r2SCAN run on Zr3Pd4As4 (Pm, monoclinic) finished: Fermi-level density of states = 0.11 per eV per atom
r2SCAN run on Ag5Au2Bi (Immm, orthorhombic) finished: Fermi-level density of states = 0.28 per eV per atom